DFT results

the aqueous cleavage of the Si-H bond of Si(OSiH3)3-H (a cluster model of silicon's native oxide) by HF with H3O⁺, 3 further explicit waters, etchant at 1 mol/L, its parts already together, associative path / LC-ωPBE-D3(BJ)/SMD//B3LYP-D4 (remark: this method missed its lab check) / Gibbs energy of the reactant complex relative to the separated reactants (25 °C): 42.4 kJ/mol / Gibbs energy of the first transition state relative to the separated reactants (Si-F forms and 2 H transfers, 25 °C): 77.3 kJ/mol / Gibbs energy of the intermediate relative to the separated reactants (adduct, 25 °C): 69.5 kJ/mol / Gibbs energy of the second transition state relative to the separated reactants (Si-H breaks and H transfer, 25 °C): 102.6 kJ/mol / Gibbs energy of the product complex relative to the separated reactants (25 °C): -67.0 kJ/mol
nitrided SiO2 on the polar faces of 4H-SiC, Si atom (bonded to 3 O at 1.63 to 1.64 Å and 1 N at 1.75 Å; 2.5 Å into the amorphous SiO2 from the interface at the Si face (0001) of 4H-SiC) in a stack / r2SCAN ΔSCF on HSE06 geometries (remark: atoms' shifts narrowly missed their lab check; one small model of the interface; the frozen core made Si's shifts 12% too large in test molecules; includes this model's interface dipole) / core-level Si 2p binding-energy shift (relative to the mean line inside the 4H-SiC): 2.25 eV
monoclinic HfO2(001) hydroxylated to 7.6 bridged OH groups/nm², Hf atom (in C8H25HfN4; bonded to 4 N, and to 2 O of the surface) of reacted Hf(NMe2)4 (turned into C8H25HfN4 (with H from the slab, on Hf and O)), coverage 0.95 per nm² / HSE06 ΔSCF on r2SCAN+rVV10 geometries (remark: not checked against measurements; other products may be lower; less sure for a transition metal in a compound) / core-level Hf 4f7/2 binding-energy shift (relative to Hf bonded to 4 N in gaseous Hf(NMe2)4): 0.94 eV
bare m-ZrO2(-111) with adsorbed RuO4, coverage 0.75 per nm², intact / r2SCAN+rVV10 / deformation energy of the surface: 0.20 eV / deformation energy of the adsorbate: 0.47 eV / interaction energy of the deformed adsorbate and surface: -2.00 eV / nonlocal dispersion term of the adsorption energy: -0.40 eV / zero-point energy change on adsorption: 0.02 eV / highest harmonic wavenumber of the adsorbate: 956 cm-1
the reaction SiH2I2* → SiH2I* + I* on Si-terminated TaSi2(10-12) / optB88-vdW//rev-vdW-DF2 (remark: the same calculation in rev-vdW-DF2 missed its lab check; it probably has a faster way to split) / activation barrier from the adsorbed reactant: 0.31 eV / energy of the transition state relative to the gas-phase reactant: -0.83 eV
amorphous In-Ga-Zn-O (In:Ga:Zn = 4:1:1), O atom (bonded to 4 In; 2.69 Å from the defect) at an O vacancy (charge +2; the missing O was bonded to 4 In; nearest metals In at 2.3 Å, In at 2.3 Å, In at 2.5 Å, In at 2.6 Å and Ga at 3.7 Å) / HSE06 on r2SCAN geometries (remark: such values missed their lab check; a learned potential made the glass) / quadrupole coupling C_Q of ¹⁷O: 4.08 MHz
Si–Ge bond cleavage in SiHF2-GeH3 (a cluster model of SiGe) by HF in aqueous solution, 3 further explicit waters, etchant at 1 mol/L, associative path / ωB97M-V/SMD//B3LYP-D4 (remark: this method missed its lab check) / electronic energy of the reactant complex relative to the separated reactants: -22.4 kJ/mol / electronic energy of the first transition state relative to the separated reactants (Si-F forms and H transfer): -20.3 kJ/mol / electronic energy of the first intermediate relative to the separated reactants (adduct): -44.5 kJ/mol / electronic energy of the second transition state relative to the separated reactants (Si-Ge breaks): 18.6 kJ/mol / electronic energy of the second intermediate relative to the separated reactants (with the bond broken and a new group on the center): 7.9 kJ/mol / electronic energy of the third transition state relative to the separated reactants (2 H transfers): 12.1 kJ/mol
gaseous [InH2(OH)]2 / PBE0-D3(BJ) / In-H distance (centre to ligand): 1.713 Å / In-O distance (centre to ligand): 2.164 Å / intrinsic atomic orbital charge on the central In: 0.82 e / Bader charge on the central In: 1.39 e / distance between the two central atoms: 3.341 Å
bare Mo(110) slab, reaction Mo(CO)6 → Mo(CO)5* + CO* at a full inhibitor layer of butylphosphonic acid (bound by BuPO3H2 → PC4H10O3* + ½ H2; 5.9 per nm²), less one molecule per cell,, 1.54 nm² cell, gas at 10 Pa / transition-state theory on optB88-vdW//r2SCAN+rVV10 (remark: not checked against measurements; from a constrained structure, not a true saddle; the final products' energy is unknown; the reference layer relaxed to a lower form; with estimated vibrations) / log10 of the net rate per site in s⁻¹, ignoring competing reactions (150 °C): -82.9 / log10 of the net rate per site in s⁻¹, ignoring competing reactions (250 °C): -67.8 / log10 of the net rate per site in s⁻¹, ignoring competing reactions (350 °C): -57.5
ScAl (Pm-3m), H trapped at a vacancy of Sc / RPBE on rescaled r2SCAN geometries (remark: not checked against measurements) / log10 of the vacancies per host atom needed to trap half of the H (100 °C): -1.7 / log10 of the vacancies per host atom needed to trap half of the H (400 °C): -1.3 / log10 of the vacancies per host atom needed to trap half of the H (800 °C): -1.1
a single Cu adatom at a close-packed step of Rh(100) / transition-state theory on r2SCAN+rVV10 with PBEsol's prefactor (remark: this method missed its lab check on barriers; the program warned about an electronic state; the slab's magnetism may be an artefact; the prefactor is assumed, and may be tenfold off) / rate per path of descending the step by exchange (25 °C): 1.5e-10 s⁻¹ / rate per path of descending the step by exchange (100 °C): 4.7e-06 s⁻¹ / rate per path of descending the step by exchange (250 °C): 0.63 s⁻¹ / rate per path of descending the step by exchange (400 °C): 440 s⁻¹
metallic silver (Fm-3m), pair of substitutional In and Pt atoms on the Ag sublattice, 108-site supercell / PBEsol on rescaled r2SCAN geometries (remark: not checked against measurements; only an order of magnitude, with no vibrational entropy) / log10 of the equilibrium pairing constant (the pairs' concentration over the product of the lone atoms', all per host atom, in dilute solution at 100 °C): 2.6 / log10 of the equilibrium pairing constant (the pairs' concentration over the product of the lone atoms', all per host atom, in dilute solution at 400 °C): 1.9
alpha-Al2O3 (R-3c), Ga migration by the vacancy mechanism, path: the lowest for long-range travel, on Al's site, paired with a vacancy of Al, charge -3 / r²SCAN (remark: a rival form or path lies close; not checked against measurements) / migration barrier at a hydrostatic volume change of -1.5%: 2.465 eV / migration barrier at a hydrostatic volume change of +1.5%: 2.210 eV / migration barrier at -2% biaxial strain in the (001) plane: 2.337 eV / migration barrier at +2% biaxial strain in the (001) plane: 2.239 eV / migration barrier at -1% strain under uniaxial stress along [100] in the most favourable orientation: 2.289 eV / migration barrier at +1% strain under uniaxial stress along [100] in the most favourable orientation: 2.292 eV
amorphous InGaZnO4, reaction In-O + H2O → In-OH + H-O of one molecule with one In-O bond, at one 2.12 Å bond picked for a low transition state, with the attacked In bonded to 6 O, and the leaving O to 1 Zn and 2 In at angles of 116° and 138° to the bond / PBE0-D3(BJ) on r2SCAN+rVV10 geometries (remark: a learned potential made the glass) / calculated gap of the cell at Γ (before the molecule comes): 3.24 eV / calculated gap of the cell at Γ (with the molecule beside it, before it reacts): 3.44 eV
titanium disilicide (Fddd), In substituting for Si at the (001) stacking fault, with a shift of 1/4[110], axes b < a < c / r²SCAN (remark: not checked against measurements) / segregation energy (on the site nearest the fault plane, negative if bound): -0.089 eV
nickel monoaluminide (Pm-3m), Ag incorporated on the Ni sublattice / r²SCAN (remark: not checked against measurements) / solution energy (against bulk Ag and bulk Ni): 1.83 eV
the gas-phase dissociation MoO(NH2)2 → MoO(NH2) + NH2 / PBE0-D3(BJ)//ωB97X-D3(BJ) (remark: not checked against measurements; a ground state's spin is unsure) / bond dissociation energy at 0 K: 3.43 eV
rhombohedral lanthanum aluminium oxide (R-3c), F incorporated on the O sublattice, charge +1, atom: Al with 5 O at 1.82 to 1.88 Å and 1 F at 2.02 Å, 2.0 Å from the defect / r²SCAN / Bader charge of Al (ground state): 2.52 e / change in the Bader charge of Al (from the perfect crystal): 0.00 e
Al_Ta in a-Ta50N32O18, mean over sites / RPBE on r2SCAN geometries (remark: not checked against measurements; a learned potential made the glass; some hops don't start from their lowest state; sites were chosen for an easy hop of the host's atom) / binding energy to a neighbouring Ta vacancy (positive if they attract): 0.34 eV
2H-tungsten(IV) selenide, Pd at an interstitial site, with the pure elements as reservoirs / HSE06 (remark: a lower state may be missing; a hybrid suits this metal reservoir poorly; not checked against measurements) / formation energy with Fermi level in mid gap: 1.31 eV / most stable charge with Fermi level in mid gap: 0.00 e / formation energy with Fermi level at valence band top (charge 0): 1.31 eV
gamma-indium(II) selenide, Cl incorporated on the Se sublattice, on the 3a site with 3 In neighbours at a mean 2.65 Å, in the growth that favours it most, with chemical potentials relative to the elements of -2.02 eV for Cl and -1.31 eV for Se / r2SCAN+rVV10 with HSE06 band edges + a hydrogenic model with r2SCAN's band mass (remark: not checked against measurements) / formation energy with Fermi level at valence band top (charge 0): 1.14 eV
lone molybdenum (Mo) atom on free-standing pristine monolayer 1H-WSe2, lattice stretched 2% in both in-plane directions / r2SCAN+rVV10 (remark: not checked against measurements; the top is a crossing of two electronic states; assumes that the spin changes freely) / barrier to pass through the sheet from its deepest site: 2.19 eV
unmodified copper (100), ordered monolayer of the phosphonic acid C4H11O3P (R-PO(OH)2 → RPO3* + H2, R = butyl), 3.94 molecules per nm², 1 per cell / rev-vdW-DF2 (remark: this kind of calculation missed its lab check; such changes were mostly too negative) / change in work function on coating: -0.09 eV
amorphous Ga-Zn-O with Ga:Zn = 5:1, O atom (bonded to 1 Ga and 3 Zn at 1.83 to 2.32 Å), defect-free, quenched sample 1 / HSE06 on r2SCAN geometries (remark: such values missed their lab check; a learned potential made the glass; the sign means little, as η is near 1) / quadrupole coupling C_Q of ¹⁷O: 3.77 MHz